RuO2 in P42/mnm, F migration by the interstitial mechanism, in the fastest direction, along [001], under 1 bar each of HF and H2, as if the solution stayed dilute and no compound formed / r²SCAN + harmonic transition-state theory (remark: not checked against measurements; run without spin, though r2SCAN would give the crystal moments; one saddle of the network is mostly a move of host atoms, with an assumed prefactor; an unconverged hop may be higher; a lower path may have been missed) / log10 of the permeability in atoms/(m s) (100 °C): -45.7 / log10 of the permeability in atoms/(m s) (400 °C): -17.5 / log10 of the permeability in atoms/(m s) (800 °C): -4.4
CH₃CCHC(CH₃)O(ads) → CH₃C(O)CHCCH₂(ads) + H(ads) on RuAl(110) with mixed Al/Ru termination / harmonic transition-state theory on optB88-vdW//rev-vdW-DF2 (remark: the same calculation in rev-vdW-DF2 missed its lab check on barriers) / log10 of the forward rate constant in s⁻¹ (200 °C): 10.0 / log10 of the forward rate constant in s⁻¹ (300 °C): 10.5 / log10 of the forward rate constant in s⁻¹ (400 °C): 10.9 / log10 of the backward rate constant in s⁻¹ (300 °C, per site at unit coverages): 7.5